formula	theory	result
the reaction CHNC(CH3)NC* + O* → CNC(CH3)NC* + OH* on Ru(10-15)	rev-vdW-DF2	d(C–H) at the transition state for the bond being cleaved 1.42 angstrom; forming H-O bond distance at the TS 1.35 angstrom; rigid-slab imaginary frequency at the first-order saddle point, given as a positive number 1533 1/cm; q_Bader(ads) at the TS -1.69 e; zero-point energy contribution to the forward activation barrier -0.16 eV
*CH3CC → *CH2CC + *H over Mo(321)	rev-vdW-DF2	d(C–H) at the transition state for the bond being cleaved 1.54 angstrom; rigid-slab imaginary frequency at the first-order saddle point, given as a positive number 1019 1/cm; q_Bader(ads) at the TS -1.54 e; zero-point energy contribution to the forward activation barrier -0.14 eV